DFT results

* Pd14SnZr (#123): r2SCAN density of states within about 0.4 eV of the Fermi level 0.919 states/eV per atom
* BiSc2Se (#166), (10-10) face, thickness t = 4.6 Å: HSE06 theoretical band gap 0.00 eV
* LiSr4Ta2NbO12 (I4/mmm): PBEsol formation energy -2.98 eV/atom
* ordered Ba0.5Sr0.25Ca0.25Se0.25S0.75 (#6): PET-MAD-S 1.6 (machine-learned potential) volume 29.9 Å³/atom
* Ag3Cu2Pt (#8): r2SCAN formation energy 0.02 eV/atom
* Co3Cu3Ni (#44), (010) face, thickness t = 8.7 Å: PBEsol mean distance to the nearest neighbour 2.417 Å, distance between the film's outermost nuclei 7.040 Å, shortest distance between two atoms 2.308 Å
* AgAlTe2 (I-42d), Ti substituting for Ag, 1 in 8: r2SCAN (remark: doubtful: the run may have ended in a false, metastable or unconverged electronic or spin state) net spin moment of the cell 2.926 μB
* ordered Hf0.75Ti0.25SSe (#164), S-site N (N_S) (site 2 of 2), 1/12 substitution: r²SCAN+D3(BJ) (remark: doubtful) substitution energy 1.73 eV
* Cu2MgPd3, (10-10)-oriented film, ~7 Å thick ({211} of the parent cubic lattice), outermost Cu replaced by Ni: HSE06 magnetic moment 0.17 μB/atom
* Cu4Ni2Pt (#160): PBEsol lattice constant a 2.578 Å, lattice constant c 42.97 Å
* Al5CoCu4 (#12), (100) face, thickness t = 20.0 Å: PBEsol density of states within about 0.2 eV of the Fermi level 0.390 states/eV per atom
* ordered FeGa0.2Al0.8 (#123), (110) face, thickness t = 8.1 Å: HSE06 density of states within about 0.2 eV of the Fermi level 0.260 states/eV per atom, spin polarisation near the Fermi level 14.98 %, largest spin moment on one atom 2.885 μB
* Co3FeNi4 (#160): r2SCAN theoretical band gap 0.00 eV
* Al2La2Se (#166), (10-11) face, thickness t = 14.9 Å: N12 density of states within about 0.2 eV of the Fermi level 0.651 states/eV per atom
* alpha-cadmium diphosphide, Cd-site Tl (Tl_Cd), 1/8 substitution: HSE06 (remark: doubtful: it includes the strain energy of another functional's geometry) substitution energy 1.62 eV
* Bi8La4Ni3 (#115), Bi-site Pb (Pb_Bi) (site 2 of 4), 1/16 substitution: PBEsol density of states within about 0.4 eV of the Fermi level 0.701 states/eV per atom